DFT results

crystal; space group; case; functional; result; measured
orthorhombic YAsTe; Pnma, no. 62; -; DFT (PBE); formation energy -1.20 eV per atom; -
monoclinic Cs₄Cr₆S₇; Pm, no. 6; -; r²SCAN+rVV10; "density 3.96 g/cm³; energy above competing phases 31 meV/atom; cohesive energy 3.80 eV/atom"; -
CrO3; R3; -; r²SCAN+rVV10; formation energy -1.52 eV per atom; CrO3 (Ama2): formation enthalpy = -145.8 kcal/mol (single crystal, 298 K)
cubic PaB₁₂; Fm3̄m, no. 225; -; DFT (PBE); formation energy -0.30 eV per atom; -
trigonal VMoSeS₃; P3m1, no. 156; -; r²SCAN+rVV10; "shear modulus 33 GPa; Young's modulus 81 GPa"; -
ScHf2Ni9; R-3m; -; r2SCAN meta-GGA; "density 10.28 g/cm³; energy above competing phases 10 meV/atom; cohesive energy 5.34 eV/atom; states at Fermi level 0.58 per eV per atom"; -
tetragonal Sr₃FeO₄Cl; P4/nmm, no. 129; -; r2SCAN meta-GGA; formation energy -2.68 eV per atom; -
Be2AlB; I4mm; -; r2SCAN meta-GGA; volume 10.1 Å³ per atom; -
tetragonal K₃₅PtF₃₉; P4/m, no. 83; spin polarisation off; r²SCAN+rVV10; formation energy -2.87 eV per atom; -
MnNbWO6; P42nm; -; r²SCAN+U; "largest atomic moment 4.11 μB; magnetisation 0.00 T; lead of parallel spins over the best other order -23 meV per magnetic atom"; -
K2Mn2(SO4)3; P212121; -; r²SCAN+U; "shear modulus 26.6 GPa; Young's modulus 67 GPa"; -
cubic CrSeCl; P2₁3, no. 198; -; DFT (PBE); "density 4.71 g/cm³; energy above competing phases 308 meV/atom; cohesive energy 3.23 eV/atom; states at Fermi level 0.59 per eV per atom"; -
SrSnN2; R-3m; -; HSE06 hybrid DFT; computed least direct gap 2.24 eV; -
orthorhombic AgMnSbBr₆; Pnn2, no. 34; -; r²SCAN+U+rVV10; "largest atomic moment 4.55 μB; magnetisation 0.00 T; lead of parallel spins over the best other order -3 meV per magnetic atom"; -
orthorhombic BiFeO₃; Pmc2₁, no. 26; -; r²SCAN+U; "shear modulus 52.1 GPa; Young's modulus 134 GPa"; -
trigonal BiAs₂Te₃I₃; P31m, no. 157; -; a fit to the RPA's screening (on r²SCAN's bands); inverse range of the screening 1.15 Å⁻¹; -